r2SCAN+rVV10 run on polar o-ZrO2 with 6.25% of the cations replaced by Ba and 3.12% of the O sites left vacant as compensation, film orientation (111), -2% biaxial strain, single quasi-random Zr30Ba2O62 supercell, lowest unconstrained path located for switching 32 formula units (remark: not checked against measurements; the path passes a structure below both polar states) finished: polarization switching barrier = 19.1 meV per formula unit
DFT (PBEsol) run on Ti-doped polar orthorhombic Hf0.5Zr0.5O2 (Pca2₁) with Ti on 12.5% of cation sites, (001) thin film, in-plane biaxial strain -2%, one Hf14Zr14Ti4O64 quasirandom supercell, homogeneous ferroelectric switching with the path passing through the tetragonal polymorph (remark: not checked against measurements) finished: polarization switching barrier = 69.3 meV per formula unit, ΔE(reversed − initial), same dopant site occupancy = 2.3 meV per formula unit, half the switched polarization along c = 63.2 μC cm⁻²
HSE06 on r2SCAN+rVV10 geometries run on polar o-Hf0.5Zr0.5O2 with 12.5% of the cations replaced by Sc and 3.12% of the O sites left vacant as compensation, uniform switching with polar-spacer interchange, (111) film, ε_biax = 0%, one quasirandom Hf14Zr14Sc4O62 cell (remark: not checked against measurements) finished: polarization switching barrier = 37.8 meV per formula unit
r2SCAN+rVV10 run on polar orthorhombic (Pca21) ZrO2 with Y on 6.25% of the cation sites and V on 6.25% of the cation sites, stress-free, one Zr28Y2V2O64 SQS, most favourable unconstrained ferroelectric reversal path identified in a cell of 32 f.u. (remark: not checked against measurements; the path passes a structure below both polar states; its saddle is one of uniform reversal) finished: polarization switching barrier = 1.2 meV per formula unit
DFT (r2SCAN) run on wurtzite ZnO with Ca on 8.33% of the cation sites, (0001) film at -2% biaxial strain, one quasi-random Zn44Ca4O48 cell, uniform polarization reversal through the layered hexagonal structure (remark: not checked against measurements) finished: polarization switching barrier = 307.8 meV per formula unit, ΔE(reversed − initial), same dopant site occupancy = 0.2 meV per formula unit, half the switched polarization along c = 89.4 μC cm⁻²
r2SCAN+rVV10 run on Pca21 ZrO2 with N replacing 1.56% of the anions and H replacing 1.56% of the anions, free of stress, Zr32O62NH per cell, coherent 180° polarization switching through the tetragonal (t) phase (remark: not checked against measurements) finished: polarization switching barrier = 38.9 meV per formula unit, ΔE(reversed − initial), same dopant site occupancy = 2.3 meV per formula unit, half the switched polarization along c = 52.1 μC cm⁻²
HSE06 on r2SCAN+rVV10 geometries run on polar orthorhombic (Pca21) ZrO2 with Ce on 12.5% of the cation sites, (111) film at +2% biaxial strain, one quasi-random Zr28Ce4O64 cell, uniform polarization reversal through the tetragonal structure (remark: not checked against measurements; probably an upper bound) finished: polarization switching barrier = 14.6 meV per formula unit
HSE06 on r2SCAN+rVV10 geometries run on wurtzite GaN with Ca on 8.33% of the cation sites and Sn on 8.33% of the cation sites, stress-free, one quasi-random Ga40Ca4Sn4N48 cell, uniform polarization reversal through the layered hexagonal structure (remark: not checked against measurements) finished: polarization switching barrier = 396.4 meV per formula unit
DFT (r2SCAN) run on polar o-HfO2 with 6.25% of the cations replaced by Y and 1.56% of the O sites left vacant as compensation, uniform switching with polar-spacer interchange, (001) film, ε_biax = -3%, one quasirandom Hf30Y2O63 cell (remark: not checked against measurements) finished: polarization switching barrier = 72.9 meV per formula unit, ΔE(reversed − initial), same dopant site occupancy = 25.1 meV per formula unit, half the switched polarization along c = 56.6 μC cm⁻²
r2SCAN+rVV10 run on Sn-doped polar orthorhombic Hf0.5Zr0.5O2 (Pca2₁) with Sn on 6.25% of cation sites, (001) thin film, in-plane biaxial strain -2%, one Hf15Zr15Sn2O64 quasirandom supercell, homogeneous ferroelectric switching with the path passing through the tetragonal polymorph (remark: not checked against measurements) finished: polarization switching barrier = 67.5 meV per formula unit, ΔE(reversed − initial), same dopant site occupancy = 1.1 meV per formula unit, half the switched polarization along c = 59.4 μC cm⁻²
DFT (r2SCAN) run on polar orthorhombic (Pca21) Hf0.5Zr0.5O2 with Sr on 6.25% of the cation sites and Nb on 12.5% of the cation sites, unstressed, one Hf13Zr13Nb4Sr2O64 SQS, uniform polarization inversion, polar → tetragonal → reversed polar (remark: not checked against measurements; probably an upper bound) finished: polarization switching barrier = 36.3 meV per formula unit
DFT-LDA run on wurtzite AlN with Hf on 6.25% of the cation sites and compensating vacancies on 2.08% of the cation sites, (0001) film at 0% biaxial strain, one quasi-random Al44Hf3N48 cell, lowest unconstrained path found for polarization reversal in 48 formula units (remark: not checked against measurements) finished: polarization switching barrier = 81.7 meV per formula unit
DFT (r2SCAN) run on polar o-HfO2 with 12.5% of the cations replaced by Eu and 3.12% of the O sites left vacant as compensation, stress-free, single Hf28Eu4O62 special quasirandom structure, collective polarization reversal through the Pbcm intermediate with oxygen crossing the cation planes (remark: not checked against measurements) finished: polarization switching barrier = 186.2 meV per formula unit, ΔE(reversed − initial), same dopant site occupancy = 28.0 meV per formula unit, half the switched polarization along c = 69.8 μC cm⁻²
r2SCAN+rVV10 run on wurtzite AlN with Ca on 16.7% of the cation sites and Zr on 16.7% of the cation sites, (0001) film at -2% biaxial strain, one quasi-random Al32Ca8Zr8N48 cell, uniform polarization reversal through the layered hexagonal structure (remark: not checked against measurements) finished: polarization switching barrier = 425.6 meV per formula unit, ΔE(reversed − initial), same dopant site occupancy = -16.4 meV per formula unit, half the switched polarization along c = 122.6 μC cm⁻²
DFT (PBEsol) run on polar orthorhombic (Pca21) Hf0.5Zr0.5O2 with Ba on 6.25% of the cation sites and W on 6.25% of the cation sites, stress-free, one Hf14Zr14Ba2W2O64 SQS, most favourable unconstrained ferroelectric reversal path identified in a cell of 32 f.u. (remark: not checked against measurements) finished: polarization switching barrier = 5.8 meV per formula unit
DFT (PBEsol) run on polar orthorhombic (Pca21) Hf0.5Zr0.5O2 with Sr on 6.25% of the cation sites and Ta on 12.5% of the cation sites, stress-free cell, one SQS of composition Hf13Zr13Ta4Sr2O64, uniform +P to -P reversal, polar ↔ spacer layers (remark: not checked against measurements; another path to the same state is lower) finished: polarization switching barrier = 60.9 meV per formula unit
DFT (r2SCAN) run on HfO2 in the polar orthorhombic Pca2_1 structure with S substituted on 6.25% of the anion sites, free of stress, Hf32O60S4 per cell, coherent 180° polarization switching through the tetragonal (t) phase (remark: not checked against measurements; the tetragonal structure is distorted) finished: polarization switching barrier = 107.4 meV per formula unit, ΔE(reversed − initial), same dopant site occupancy = 0.0 meV per formula unit, half the switched polarization along c = 61.6 μC cm⁻²
HSE06 on r2SCAN+rVV10 geometries run on wurtzite ZnO with Co on 8.33% of the cation sites, stress-free, one quasi-random Zn44Co4O48 cell, uniform polarization reversal through the layered hexagonal structure (remark: not checked against measurements; a structure has almost no gap, so the k-mesh may be too coarse) finished: polarization switching barrier = 133.7 meV per formula unit
DFT (PBEsol) run on Y-doped wurtzite AlN with Y on 8.33% of cation sites, film orientation (0001), biaxial strain +3%, one Al44Y4N48 SQS, switching path: uniform, via layered hexagonal (remark: not checked against measurements) finished: polarization switching barrier = 172.4 meV per formula unit, ΔE(reversed − initial), same dopant site occupancy = 0.4 meV per formula unit
r2SCAN+rVV10 run on wz-AlN with O impurities on 6.25% of anion lattice sites, compensated by vacancies on 2.08% of cation lattice sites, (0001) film at -2% biaxial strain, Al47N45O3 cell, lowest unconstrained path found for polarization reversal in 48 formula units (remark: not checked against measurements) finished: polarization switching barrier = 91.6 meV per formula unit
DFT (r2SCAN) run on Sr-substituted polar orthorhombic HfO2 with Sr on 3.12% of cation sites, having compensating vacancies on 1.56% and uncompensated vacancies on 1.56% of its O sites, stress-free, single Hf31SrO62 special quasirandom structure, collective polarization reversal through the Pbcm intermediate with oxygen crossing the cation planes (remark: not checked against measurements) finished: polarization switching barrier = 172.6 meV per formula unit, ΔE(reversed − initial), same dopant site occupancy = 8.2 meV per formula unit, half the switched polarization along c = 67.1 μC cm⁻²
DFT-LDA run on Hf0.5Zr0.5O2:(La,Cl) in the polar Pca2₁ phase, 6.25% cation-site La and 3.12% anion-site Cl, unstressed, one Hf15Zr15La2O62Cl2 SQS, uniform polarization inversion, polar → tetragonal → reversed polar (remark: not checked against measurements; the tetragonal structure is distorted) finished: polarization switching barrier = 101.7 meV per formula unit, ΔE(reversed − initial), same dopant site occupancy = 40.7 meV per formula unit, half the switched polarization along c = 54.3 μC cm⁻²
DFT (r2SCAN) run on Zn-Hf co-doped wurtzite AlN with 8.33% Zn and 8.33% Hf on the cation sites, film orientation (0001), biaxial strain -1%, one Al40Zn4Hf4N48 SQS, switching path: uniform, via layered hexagonal (remark: not checked against measurements) finished: polarization switching barrier = 433.4 meV per formula unit, ΔE(reversed − initial), same dopant site occupancy = 3.5 meV per formula unit, half the switched polarization along c = 130.8 μC cm⁻²
DFT (r2SCAN) run on wurtzite GaN with Ca on 4.17% of the cation sites and Ge on 4.17% of the cation sites, stress-free, one quasi-random Ga44Ca2Ge2N48 cell, uniform polarization reversal through the layered hexagonal structure (remark: not checked against measurements) finished: polarization switching barrier = 470.2 meV per formula unit, ΔE(reversed − initial), same dopant site occupancy = 1.6 meV per formula unit, half the switched polarization along c = 131.6 μC cm⁻²